Calculated properties

Task: estimate the HSE06 result for Ag2SiS3 in Cc (-3% uniaxial strain along [010], other dimensions held).
Answer: calculated bandgap energy 2.56 eV

Task: estimate the HSE12s result for V₃S₂ in No. 139 (under 3 GPa pressure).
Answer: calculated bandgap energy 0.00 eV

Q: What does PBEsol give for HfAl₂ in No. 65?
A: The calculated bandgap energy is 0.00 eV.

Task: estimate the PBE0 result for orthorhombic indium vanadate.
Answer: calculated bandgap energy 5.43 eV